reaction Rh(acac)(cod)* → Rh(cyclo[CH2CH2CHCHCH2CHCHCH])(acac)* + H* on Rh(111) precovered with 5.1 H per nm², 1.57 nm² cell, acac: acetylacetonate, cod: 1,5-cyclooctadiene
functional: r2SCAN+rVV10//rev-vdW-DF2
remark: the same calculation in rev-vdW-DF2 missed its lab check on clean surfaces' barriers; the slab's lower magnetic state isn't used
barrier height from the adsorbed reactant to the transition state: 0.86 eV

bond scission of adsorbed CH₂C(O)CHC(C)O that gives CH₂C(O)CC(C)O* and H* on molybdenum (321)
functional: optB88-vdW//rev-vdW-DF2
remark: the same calculation in rev-vdW-DF2 missed its lab check
barrier height from the adsorbed reactant to the transition state: 1.28 eV

reaction Ru(CH3NC(CH3)NCH2)(Me-amd)(CO)2* → Ru(Me-amd)(CO)2* + CH3NC(CH3)NCH2* on Ru(10-15), Me-amd: N,N'-dimethylacetamidinate
functional: rev-vdW-DF2
remark: this method missed its lab check; further bonds break past the saddle
barrier height from the adsorbed reactant to the transition state: 0.44 eV

dissociation of adsorbed CH₃NH₂ into adsorbed CH₃ and NH₂ on the Si-terminated C54 TiSi₂(111) surface
functional: rev-vdW-DF2
remark: this method missed its lab check
barrier height from the adsorbed reactant to the transition state: 1.83 eV
TS energy vs. gas-phase reactant: 0.97 eV

cleavage of Si(CH₃)(OC(CF₃)(CHC(CF₃)(O))) adsorbed on Ir(111) into surface-bound SiOC(CF₃)(CHC(CF₃)(O)) and CH₃ fragments
functional: RPBE//rev-vdW-DF2
barrier height from the adsorbed reactant to the transition state: 1.18 eV

CH₃OH* ⟶ CH₂OH* + H* at the Al-terminated (110) facet of γ-phase TiAl
functional: RPBE//rev-vdW-DF2
barrier height from the adsorbed reactant to the transition state: 1.81 eV
TS energy vs. gas-phase reactant: 1.51 eV

reaction chain-C6* → 2 CCC* on Al/Ni-terminated NiAl(110), chain-C6: a chain of bare carbon atoms
functional: optB88-vdW//rev-vdW-DF2
remark: the same calculation in rev-vdW-DF2 missed its lab check
barrier height from the adsorbed reactant to the transition state: 1.44 eV

TiI₃(ads) → TiI₂(ads) + I(ads) on TiSi(210) (Si termination, b < c < a setting)
functional: RPBE//rev-vdW-DF2
remark: the top lies below the separated reactants or products
barrier height from the adsorbed reactant to the transition state: 0.39 eV

decomposition of adsorbed SiH₂OC(CH₃)(CHC(CH₃)(O)) to adsorbed acetylacetonate and adsorbed SiH₂ on the silicon-terminated (011) surface of PtSi (indexed with b < a < c), acac: acetylacetonate
functional: r2SCAN+rVV10//rev-vdW-DF2
remark: the same calculation in rev-vdW-DF2 missed its lab check; a much lower path may exist
barrier height from the adsorbed reactant to the transition state: 1.30 eV

the reaction Sc(CH3NC(CH3)NCH2)* → Sc* + CH3NC(CH3)NCH2* on Al/Sc-terminated Al3Sc(111) precovered with 12.1 N per nm², 1.16 nm² cell
functional: r2SCAN+rVV10//rev-vdW-DF2
remark: the same calculation in rev-vdW-DF2 missed its lab check on clean surfaces' barriers; the surface itself rearranges; the layer rearranges into a lower form than its reference; the layer has a lower arrangement that the search missed; counts from the reactant's rearranged layer; the top may be too high, as its layer is in a higher form than the reactant's; may include a further rebuilding of the surface; only an estimate, as no saddle converged
barrier height from the adsorbed reactant to the transition state: 1.79 eV

elementary step AlI₃* + * → AlI₂* + I* on Al₃Ta(110) with Al termination
functional: rev-vdW-DF2
remark: this method missed its lab check
barrier height from the adsorbed reactant to the transition state: 0.33 eV
TS energy vs. gas-phase reactant: -2.33 eV

elementary step CH₂NH₂* + * → CHNH₂* + H* on TaSi₂(101̄2) with Si termination
functional: RPBE//rev-vdW-DF2
barrier height from the adsorbed reactant to the transition state: 1.28 eV